When SnIn2BeAs2P2 (space group C2) (at a pressure of 2 GPa) is calculated with HSE06, the distance from As to its farthest first-shell neighbor is 2.278 angstrom and the relative volume change is -2.727 %.

When Bi6La3SbAs2 (space group C2/m) (biaxial ε∥ = +0.5%, (010) plane) is calculated with r2SCAN, the distance from As to its farthest first-shell neighbor is 3.635 angstrom and the lattice strain perpendicular to the (010) planes is -0.297 %.

When GaIn3P3As (space group Pm) (at a pressure of 4 GPa) is calculated with HSE06, the distance from As to its farthest first-shell neighbor is 2.591 angstrom and the relative volume change is -4.999 %.

We ran r2SCAN on Al4P2AsSb (space group Pmm2) (at a pressure of 1.5 GPa) and found that its distance from As to its farthest first-shell neighbor is 2.445 angstrom and its relative volume change is -1.870 %.